Computed values

crystal  case  theory  remark  work function Φ [eV]
TaWS4  2D form  r2SCAN  -  5.99
SrSnSe2Te  2D form  WC  doubtful  5.26
MgFeClBr3  sheet, +4% uniaxial strain in its plane, at right angles to a shortest lattice vector  WC  -  5.13
VSiCSn  2D form  RPBE  not the ground state; doubtful  4.06
W2SSe3  sheet  PBE  -  5.09
ReSSe  2D form  PBE  -  4.30
LuNbSe4  sheet, +0.75% uniaxial strain in its plane, at right angles to a shortest lattice vector  PBE  -  5.70
WNbS3Se  sheet, +0.75% uniaxial strain in its plane, at right angles to a shortest lattice vector  LDA  doubtful  6.09
titanium disulfide  2D form  PBEsol  -  5.76
BiNbSe4  2D form  LDA  -  5.75
ZnSiS3  2D form, in the CdSiS3 lattice  HSE06  doubtful: this k-mesh is coarse for a metal  5.31
iron selenide  2D form, +0.5% in-plane biaxial strain  LDA  doubtful  4.36